crystal, space group, theory, result, expt.
NaMoSi2O6, P-1, r2SCAN meta-GGA, mass density 4.09 g/cm3; energy above the convex hull of competing phases 10 meV atom⁻¹; crystal binding energy relative to isolated atoms 5.91 eV per atom, -
β-PtO2, Pnnm, r2SCAN meta-GGA, mass density 11.73 g/cm3; crystal binding energy relative to isolated atoms 4.41 eV per atom, PtO2 (P-3m1): density = 10.2 g/cm³
Mn3MoN4, #194, r2SCAN meta-GGA, mass density 6.85 g/cm3; energy above the convex hull of competing phases 7 meV atom⁻¹; crystal binding energy relative to isolated atoms 4.92 eV per atom; electronic density of states at the Fermi level N(EF) 0.13 per eV per atom, -
Ni5B3, #15, r2SCAN meta-GGA, mass density 7.99 g/cm3; energy above the convex hull of competing phases 7 meV atom⁻¹; crystal binding energy relative to isolated atoms 5.51 eV per atom; electronic density of states at the Fermi level N(EF) 0.45 per eV per atom, -